Computed values

amorphous MoO$_3$ slab with a surface OH density of 4.1 per nm², modeling the native oxide on molybdenum, reaction O-H* + MoO2Cl2 → O-MoO2Cl* + HCl at a full inhibitor layer of pyridine (bound by pyridine → C5H4N* + H*; 2.0 per nm²), in-plane cell area 1.46 nm², pressure of the gas 10 Pa by transition-state theory on r²SCAN+rVV10 (remark: not checked against measurements; a structure isn't fully relaxed; from a constrained structure, not a true saddle; its electronic state is in doubt; one patch of a glass that a learned potential made; with estimated vibrations) → log10 of the net rate per site in s⁻¹ at 250 °C, ignoring competing reactions 3.4, log10 of the net rate per site in s⁻¹ at 400 °C, ignoring competing reactions 4.1, log10 of the net rate per site in s⁻¹ at 550 °C, ignoring competing reactions 3.7
a-HfO$_2$ (6.7 OH/nm²), reaction O-H* + Y(MeCp)3 → O-Y(MeCp)2* + MeCpH (Y(MeCp)3 = tris(methylcyclopentadienyl)yttrium) at a full inhibitor layer of aniline (bound by aniline + OH* → C6H6N* + H2O; 4.2 per nm²), less one molecule per cell,, in-plane cell area 1.19 nm², pressure of the gas 10 Pa by transition-state theory on rev-vdW-DF2//r²SCAN+rVV10 (remark: not checked against measurements; a surface atom is drawn up, over an unknown barrier; an unconfirmed saddle; one patch of a glass that a learned potential made; with estimated vibrations) → log10 of the net rate per site in s⁻¹ at 150 °C, ignoring competing reactions -21.5, log10 of the net rate per site in s⁻¹ at 250 °C, ignoring competing reactions -18.0, log10 of the net rate per site in s⁻¹ at 350 °C, ignoring competing reactions -15.6
a-SiO$_2$ (4.1 OH/nm²), reaction O-H* + Mo(MeCp)(CO)2(NO) → O-Mo(CO)2(NO)* + MeCpH (Mo(MeCp)(CO)2(NO) = dicarbonyl(methylcyclopentadienyl)(nitrosyl)molybdenum) at a full inhibitor layer of bis(dimethylamino)dimethylsilane (bound by SiMe2(NMe2)2 + H* → SiC4H12N* + C2H7N; 2.1 per nm²), less one molecule per cell,, in-plane cell area 1.45 nm², pressure of the gas 10 Pa by transition-state theory on optB88-vdW//r²SCAN+rVV10 (remark: not checked against measurements; a higher saddle may lie on the way; an unconfirmed saddle; one patch of a glass that a learned potential made; the reference layer relaxed to a lower form; the slab has a lower form; with estimated vibrations) → log10 of the net rate per site in s⁻¹ at 150 °C, ignoring competing reactions -11.3, log10 of the net rate per site in s⁻¹ at 250 °C, ignoring competing reactions -9.5, log10 of the net rate per site in s⁻¹ at 350 °C, ignoring competing reactions -8.3
clean W(110) surface, reaction C4H7O* + H2O → C4H8O + OH* at a full inhibitor layer of butanoic acid (bound by nPrCOOH → C4H7O* + O* + ½ H2; 4.0 per nm²), in-plane cell area 1.48 nm², pressure of the gas 10 Pa by transition-state theory on optB88-vdW//r²SCAN+rVV10 (remark: r2SCAN+rVV10 missed its lab check on layers' densities and losses; the loss may only thin the layer) → log10 of the net rate per site in s⁻¹ at 150 °C, ignoring competing reactions -3.6, log10 of the net rate per site in s⁻¹ at 250 °C, ignoring competing reactions -1.8, log10 of the net rate per site in s⁻¹ at 350 °C, ignoring competing reactions -0.7, log10 of the net rate per site in s⁻¹ at 450 °C, ignoring competing reactions -0.1
amorphous InGaZnO4 with 6.9 OH per nm², reaction O-H* + Ru(EtCp)2 → O-Ru(EtCp)* + EtCpH (Ru(EtCp)2 = bis(ethylcyclopentadienyl)ruthenium) at a full inhibitor layer of aniline (bound by aniline + OH* → C6H6N* + H2O; 4.3 per nm²), 1.16 nm² cell, gas at 10 Pa by transition-state theory on rev-vdW-DF2//r²SCAN+rVV10 (remark: not checked against measurements; a higher saddle may lie on the way; one patch of a glass that a learned potential made; the slab has a lower form; with estimated vibrations) → log10 of the net rate per site in s⁻¹ at 150 °C, ignoring competing reactions -41.2, log10 of the net rate per site in s⁻¹ at 250 °C, ignoring competing reactions -33.6, log10 of the net rate per site in s⁻¹ at 350 °C, ignoring competing reactions -28.5
bare TiN(100), reaction Si2Cl6 → Si(SiCl3)Cl2* + Cl* at a full inhibitor layer of aniline (bound by aniline → C6H6N* + ½ H2; 4.5 per nm²), 1.78 nm² cell, gas at 10 Pa by transition-state theory on r²SCAN+rVV10 (remark: not checked against measurements; from a constrained structure, not a true saddle; its electronic state is in doubt; the product can fall back, so it assumes a further step that takes 1 s; the top may be a constrained point on the way into the layer; with estimated vibrations) → log10 of the net rate per site in s⁻¹ at 250 °C, ignoring competing reactions -23.6, log10 of the net rate per site in s⁻¹ at 400 °C, ignoring competing reactions -21.4, log10 of the net rate per site in s⁻¹ at 550 °C, ignoring competing reactions -20.0
clean Co(0001) surface, reaction C5H14NSi* + H2O → SiMe3(NMe2) + OH* at a full inhibitor layer of (dimethylamino)trimethylsilane (bound by SiMe3(NMe2) → SiC5H14N* + ½ H2; 2.0 per nm²), in-plane cell area 1.47 nm², pressure of the gas 10 Pa by transition-state theory on optB88-vdW//r²SCAN+rVV10 (remark: r2SCAN+rVV10 missed its lab check on layers' densities and losses) → log10 of the net rate per site in s⁻¹ at 150 °C, ignoring competing reactions -1.8, log10 of the net rate per site in s⁻¹ at 250 °C, ignoring competing reactions -1.2, log10 of the net rate per site in s⁻¹ at 350 °C, ignoring competing reactions -0.7, log10 of the net rate per site in s⁻¹ at 450 °C, ignoring competing reactions -0.3
clean Ru(0001) surface, reaction [C4H10O3Si]H* + HfCp(NMe2)3 → [C4H10O3Si]Hf(C5H5)(NMe2)2* + HNMe2 (HfCp(NMe2)3 = (cyclopentadienyl)tris(dimethylamido)hafnium) at a full inhibitor layer of butyltrihydroxysilane (bound by Si(nBu)(OH)3 → SiC4H11O3* + ½ H2; 5.1 per nm²), less one molecule per cell,, in-plane cell area 1.57 nm², pressure of the gas 10 Pa by transition-state theory on rev-vdW-DF2//r²SCAN+rVV10 (remark: not checked against measurements; a product has no bond to the surface, and might desorb; an unconfirmed saddle; the reference layer relaxed to a lower form; the separated products may be too high; with estimated vibrations) → log10 of the net rate per site in s⁻¹ at 150 °C, ignoring competing reactions -16.5, log10 of the net rate per site in s⁻¹ at 250 °C, ignoring competing reactions -14.7, log10 of the net rate per site in s⁻¹ at 350 °C, ignoring competing reactions -13.4
amorphous Si$_3$N$_4$ surface with 4.3 NH$_2$ nm⁻² and 4.3 NH nm⁻², reaction N-H* + MoO2Cl2 → N-MoO2Cl* + HCl at a full inhibitor layer of octylphosphonic acid (bound by OctPO3H2 + NH2* → PC8H18O3* + NH3; 4.3 per nm²), in-plane cell area 1.16 nm², pressure of the gas 10 Pa by transition-state theory on rev-vdW-DF2//r²SCAN+rVV10 (remark: not checked against measurements; from a constrained structure, not a true saddle; its edge-sharing tetrahedra may be unusually reactive; one patch of a glass that a learned potential made; other bonds change too; the slab has a lower form; the true top may be higher; with estimated vibrations) → log10 of the net rate per site in s⁻¹ at 250 °C, ignoring competing reactions -17.0, log10 of the net rate per site in s⁻¹ at 400 °C, ignoring competing reactions -13.3, log10 of the net rate per site in s⁻¹ at 550 °C, ignoring competing reactions -10.9
Si(100)-(2×1), with one Cl on each dimer atom, reaction Hf(NEtMe)4 → Hf(NEtMe)3* + NEtMe* (opening one of the surface's Si-Si bonds; Hf(NEtMe)4 = tetrakis(ethylmethylamido)hafnium), 1.18 nm² cell, gas at 10 Pa by transition-state theory on r²SCAN+rVV10 (remark: this method missed its lab check on sticking probabilities; a higher saddle may lie on the way; a lower path may exist; an electron probably moves on adsorption; crowded by its periodic images; the product can fall back, so it assumes a further step that takes 1 s; with estimated vibrations) → log10 of the net rate per site in s⁻¹ at 150 °C, ignoring competing reactions -38.0, log10 of the net rate per site in s⁻¹ at 250 °C, ignoring competing reactions -34.4, log10 of the net rate per site in s⁻¹ at 350 °C, ignoring competing reactions -32.0, log10 of the net rate per site in s⁻¹ at 450 °C, ignoring competing reactions -30.3
wurtzite CoO(0001) with 5.7 bridging OH per nm² (a model of native cobalt oxide), reaction [C2H5O]* + Hf(NMe2)4 → NMe2* + [C2H5O]Hf(NMe2)3 (Hf(NMe2)4 = tetrakis(dimethylamido)hafnium) at a full inhibitor layer of ethanol (bound by EtOH + OH* → C2H5O* + H2O; 5.7 per nm²), less one molecule per cell,, in-plane cell area 1.40 nm², pressure of the gas 10 Pa by transition-state theory on HSE06-D3(BJ)//r²SCAN+rVV10 (remark: not checked against measurements; from a constrained structure, not a true saddle; in the adsorbed product the ligand only bridges to the surface; other bonds change too; with estimated vibrations) → log10 of the net rate per site in s⁻¹ at 150 °C, ignoring competing reactions -11.5, log10 of the net rate per site in s⁻¹ at 250 °C, ignoring competing reactions -10.3, log10 of the net rate per site in s⁻¹ at 350 °C, ignoring competing reactions -9.5
amorphous Si2N2O with 1.7 NH2, 3.4 OH and 3.4 NH per nm², reaction N-H* + MoCl5 → N-MoCl4* + HCl, 1.18 nm² cell, gas at 10 Pa by transition-state theory on HSE06-D3(BJ)//r²SCAN+rVV10 (remark: r2SCAN+rVV10 missed its lab check on sticking probabilities; includes a surface proton's move; its edge-sharing tetrahedra may be unusually reactive; one patch of a glass that a learned potential made; the adsorbed by-product has given its proton to another atom; the slab has a lower form; with estimated vibrations) → log10 of the net rate per site in s⁻¹ at 150 °C, ignoring competing reactions 1.9, log10 of the net rate per site in s⁻¹ at 250 °C, ignoring competing reactions 3.7, log10 of the net rate per site in s⁻¹ at 350 °C, ignoring competing reactions 3.6, log10 of the net rate per site in s⁻¹ at 450 °C, ignoring competing reactions 2.9